freestanding rutile-type TiO₂ (P42/mnm) nanosheet with (110) faces and a thickness of 6 cation layers, 2x1 cell, bare film, Gd-doped at 2 Ti sites with 1 O vacancy, cell area 38 Å², dopants in the 2nd cation layer by r²SCAN+rVV10 (remark: not checked against measurements) => avg. effective CN of Gd 6.8, avg. bond length (Gd) 2.328 Å, average Bader charge of Gd 2.12 e, Gd–Gd NN distance 4.07 Å, smallest separation between gadolinium and a vacant oxygen site 1.02 Å, mean change in the vectors of bonds distant from the dopant sites 0.04 Å
wurtzite gallium nitride [P6₃mc, hexagonal], vacancy–In defect pair (VGa–InGa), charge -2, spin 1/2, about Cs symmetry, nucleus: Ga with 4 N at 1.94 to 1.95 Å, 4.4 Å from the atom with the most spin, mean of 2 alike by r²SCAN on HSE06 geometries (remark: rough, as it's sensitive to the k-mesh; the isotropic part lacks core polarization; in a test radical the isotropic part was over 25% off the all-electron value) => A_iso(⁶⁹Ga) -8.04 MHz, dipolar hyperfine coupling T(⁶⁹Ga) (A∥ = A_iso + 2T) 0.91 MHz
the first transition state in the aqueous cleavage of the Al-Sb bond of AlCl2(H2O)-SbH2 (a cluster model of AlSb) by water, 3 further explicit waters, in pure water, hydrolysis; at this point: Al-Sb breaks by ωB97M-V/SMD//B3LYP-D4 => bond order (Wiberg) of the Al–Sb linkage to the departing fragment 0.22, q_IAO(central Al) 1.15 e, leaving Sb atom charge (IAO) -0.47 e
4H-SiC [P63mc], As on Si's site next to F on C's site, 4H polytype, charge 0, C1 symmetry, atom: the defect's F, with 2 Si as neighbours by DFT (r2SCAN) => Si–F–Si valence angle 162 °
Ti(NMe2)4 adsorbed on fluorinated rutile TiO2(110), with 5.2 terminal F and 5.2 bridging F per nm², undissociated, 0.87 molecules/nm² by r²SCAN+rVV10 (remark: the gap nearly closes, so it's sensitive to the cell and method; the surface is metastable, as it has a lower form; at best metastable, as a reacted form is lower in r2SCAN+rVV10) => shortest Ti(adsorbate)-F(surface) bond length 2.12 Å, largest Δr(Ti–N) upon adsorption 0.141 Å
bare Mo(110), surface Mo atom (bonded to H and 10 Mo; 0.1 Å above the adsorbate-free surface's top heavy atom) beside intact adsorbed (3-aminopropyl)triethoxysilane, coverage 0.65 per nm² by r²SCAN+rVV10 => d_Mo-H 2.10 Å, smallest bonded Mo–Mo distance 2.67 Å, longest Mo-Mo bond distance 3.16 Å
Si–C scission (cluster: Si(OSiH₃)₂(OH)-CH₃, model for: low-k OSG, etchant: aq. NH₂O⁻), 1 M etchant, 3 more waters treated explicitly, associative channel by LC-ωPBE-D3(BJ)/SMD//B3LYP-D4 (remark: this method missed its lab check; B3LYP-D4 and ωB97M-V disagree, so the saddle may be misplaced) => ΔG‡(25 °C, largest rise from reactants or any earlier minimum) 151.8 kJ/mol, common logarithm of the transition-state theory (TST) rate per bond per second in 1 molar etchant at 25 °C -13.8
silicon-rich hydrogenated amorphous silicon nitride (SiN:H) with 13% H (modelled as Si52N56H16), reaction Si-H + NH3 → Si-NH2 + H2 of one molecule with one Si-H bond, at one 1.49 Å bond picked for a low product, with the attacked Si bonded to 1 H, 2 N and 1 Si, and the leaving H to 1 Si by transition-state theory on r²SCAN+rVV10 (remark: not checked against measurements; the glass is a bond-switching model; may be several orders of magnitude too high; no tunnelling or back reaction) => decadic logarithm of the rate coefficient in s⁻¹ for a molecule in the site neighbouring the bond at 25 °C -6.2, log10 of the number of reactions per bond per second at 25 °C when equilibrated with the gas at 1 bar -6.7
Zn-doped cubic BN (F-43m) with 1.56% of the B sites substituted (1.3×10²¹ cm⁻³), neutral dopants on a regular lattice, r2SCAN cell of the dopant-free crystal, SOC off by DFT (r2SCAN) (remark: not checked against measurements; its carriers are neither clearly free nor bound) => CBM shift upon doping, with host-core alignment 0.057 eV, spectral weight P_Km(k) of the conduction band edge state 98 %, CBM weight on Zn 2.2 %, CBM exchange splitting ΔE_ex (minority − majority) 0.006 eV
monoclinic hafnium oxide [P2₁/c, monoclinic], P substituting for O (PO), 3-fold O site, q = +1, relaxed to an off-site P_i–V_O-like geometry, no phonon–carrier scattering, defect density 1e20 cm⁻³, isotropic average by PBEsol (partly with r²SCAN force constants) + T-matrix and Boltzmann transport (remark: the same calculation in r2SCAN missed its lab check on dopants that give free carriers; the defect's scattering is probably a little low; the host's anharmonic force constants fit less well than usual) => lattice thermal conductivity at 300 K with defect scattering from force-constant changes only 10.0 W/mK
trimethylsilylated α-cristobalite SiO₂(101) (2.4 OSiMe3/nm², 2.4 OH/nm²), band of the Si-O stretch of O bonded to Hf and Si (mixed with the Hf-O stretch of O bonded to Hf and Si; one mode per cell) at the reacting site after the step O-H* + HfCl4 → O-HfCl3* + HCl, lateral cell size 1.6 nm² by r²SCAN+rVV10 (remark: one of several forms of this termination; the product may have lower forms) => mean bond length ⟨r⟩ of the stretching bonds 1.631 Å, Cartesian force constant of the bonded pair projected onto the bond axis 22.5 eV/Å², relative contribution of the named vibration to the band 72 %
free-standing 6-cation-layer film of BCT-AlN (P42/mnm) with (100) faces, orientation referred to a 5.3 Å × 5.3 Å × 3.1 Å cell, 2×1 periodic cell, after adsorption of 2 HF per 33 Å² on each face by r²SCAN+rVV10 (remark: not checked against measurements) => layer-averaged bond length for cation layer 1 (layer 1 outermost, both faces averaged) 1.851 Å, layer-averaged bond length for cation layer 2 (layer 1 outermost, both faces averaged) 1.886 Å, layer-averaged bond length for cation layer 3 (layer 1 outermost, both faces averaged) 1.884 Å
decomposition of surface-bound Ni(PF₃)₄ to surface-bound Ni(PF₃)₃ and PF₃ on silicon-terminated NiSi₂(111) by harmonic transition-state theory on rev-vdW-DF2 (remark: this method missed its lab check on barriers; only an estimate, as no saddle converged) => log10 of the reactive sticking coefficient at 300 °C -11.5
rutile GeO2 [P42/mnm], Si on Ge's site next to a vacancy of Ge, charge -3, spin 1/2, about C1 symmetry by DD-PBE0 on HSE06 geometries => total spin-up minus spin-down population of the Ge atoms -0.01 electrons, total spin-up minus spin-down population of the O atoms 1.02 electrons, total spin-up minus spin-down population of the Si atoms -0.01 electrons
dinickel silicide [Pnma, orthorhombic], interstitial Ar (Arᵢ), Ar on the Si site with that Si pushed off-site, p(Ar) = 1 bar, provided no compound forms by RPBE on rescaled r²SCAN geometries (remark: not checked against measurements; the whole cell distorts with the interstitial, so it may depend much on the cell's size; the small cell strains the interstitial, raising its energy) => log₁₀ solubility of Ar (Ar/host atomic ratio) at 100 °C -150.4, log₁₀ solubility of Ar (Ar/host atomic ratio) at 400 °C -86.4, log₁₀ solubility of Ar (Ar/host atomic ratio) at 800 °C -56.6
the reaction CH3CH2OH* → CH2CH2OH* + H* on Rh(111) precovered with 1.9 (EtCp) per nm², 1.57 nm² cell by RPBE//rev-vdW-DF2 => activation barrier for the back reaction starting from separately adsorbed products 0.49 eV